Calculated properties

Task: estimate the r²SCAN result for In3BN2P2 in P3m1, No. 156 (pressure: 3 GPa).
Answer: density of states within about 0.2 eV of the Fermi level 0.079 states/eV per atom

Q: What does r²SCAN give for PbAlAg2La in I41/amd, No. 141?
A: The formation energy is -0.38 eV per atom.

Q: What does r²SCAN give for B2 HfNi?
A: The bulk modulus is 162 GPa.

Q: What does r²SCAN give for an isolated sheet of GaB3N2P2 (uniaxial ΔL/L0 = +1% along the in-plane direction orthogonal to a shortest lattice vector)?
A: The calculated smallest direct gap is 2.334 eV.

Task: estimate the PET-OMat-S (machine-learned potential) result for RhTa in P21/m, No. 11 (remark: without LO-TO splitting).
Answer: highest zone-center phonon 198 cm⁻¹

Task: estimate the HSE03 result for WY2 in I4/mmm, No. 139 (pressure: 8 GPa).
Answer: calculated band gap 0.00 eV

Q: What does EAM (force field) give for CuPt in C2, No. 5 ((100) in-plane biaxial strain of -2.4%)?
A: The volume is 12.5 Å³ per atom.

Q: What does HSE06+D3 give for C4H12Si in Pnma, No. 62?
A: The calculated smallest direct gap is 7.197 eV.

Q: What does r²SCAN give for CuAu3Re in C2/c, No. 15 ((100) in-plane biaxial strain of -3%)?
A: The calculated band gap is 0.00 eV.

Task: estimate the GGA-PBEsol result for Mo6Co in R-3m (at 1.5 GPa).
Answer: magnetic moment 0.30 μB per atom

Task: estimate the OFR2 result for Eu2O2S in P-3m1.
Answer: density of states within about 0.2 eV of the Fermi level 1.345 states/eV per atom, spin polarisation near the Fermi level 100 % and largest spin moment on one atom 5.887 μB

Q: What does HSE06+D3(BJ) give for AsSBr in P-1, No. 2 (remark: doubtful: the cells may differ in a second way, such as a distortion that only some of them made, so their differences needn't come from the stated change)?
A: The calculated smallest direct gap is 2.175 eV.